DFT results

## TaNb3As4Se4 (space group C2)
PET-OMat-S (machine-learned potential) results
remark: doubtful: the cell and its end members may not have kept one structure
enthalpy of mixing ΔH_mix from the Immm end members TaAsSe and NbAsSe: -0.897 meV atom⁻¹